DFT results

SiGeBi2Te6 [P31m]
functional: BEEF-vdW
bulk modulus K: 11 GPa

monoclinic CdSbO2Cl(0 1 0) [P21/m], t_film = 12.0 Å
functional: vdW-DF3-opt1
valence band maximum below the vacuum level: 6.2 eV

tetragonal Ag2AlBSe4 [I-4]
functional: mBEEF
conduction-band effective mass: 0.17 m_0

ZrS2Br2, neutral Zr vacancy in a sheet, 30-atom cell
functional: HSE06
E_vac − E_CBM: 6.3 eV

TlSbF6 [C2/m]
functional: HSE12s
remark: doubtful
harmonic mean of the directional hole effective masses: 2.499 m_0

tetragonal Ti2WRh [P4/mmm]
functional: HSE06
density of states within about 0.2 eV of the Fermi energy: 0.435 states/eV per atom
mean Fermi velocity ⟨vF⟩: 5.337 10⁵ m/s

tetragonal perovskite potassium niobate, cobalt substitutional on niobium (Co_{Nb}), Co doping level: 16.7%
functional: r2SCAN
remark: doubtful
calculated maximum gap around the Fermi energy: 0.796 eV

monoclinic Sn4Ge3Si3 [Cm], neutral vacant silicon site (Va_{Si}) (site 1 of 3), 30-atom cell, μi = μi(pure element)
functional: r2SCAN
energy of formation: 2.5 eV